Computed values

DFT-HSE06 run on InTe in Pm-3m finished: DOS near EF (about ±0.2 eV) = 0.433 states/eV per atom, mean Fermi speed = 9.467 10⁵ m/s
OFR2 run on Nb5Pt in C2/m finished: DOS near EF (about ±0.2 eV) = 0.798 states/eV per atom
r2SCAN+rVV10 run on HfNb2Mo in Immm finished: DOS near EF (about ±0.2 eV) = 1.049 states/eV per atom, mean Fermi speed = 4.277 10⁵ m/s
DFT (LDA) run on ZrPdAuTl in F-43m finished: DOS near EF (about ±0.2 eV) = 0.430 states/eV per atom, mean Fermi speed = 6.087 10⁵ m/s